First-principles data

tetragonal LaSc$_3$Zn$_4$ (#123) by r2SCAN meta-GGA => E$_f$ -0.32 eV per atom